Calculated properties

crystal & functional & remark & reaction energy E$_{rxn}$, non-interacting separate adsorbates [eV] \\
\hline
cleavage of fluorine from surface-bound AlFI$_2$, with AlI$_2$ and F both staying adsorbed, on NiAl(100) terminated by aluminum & RPBE//rev-vdW-DF2 & this method puts whole depositions too far uphill; an adsorbate has partly split & 0.02 \\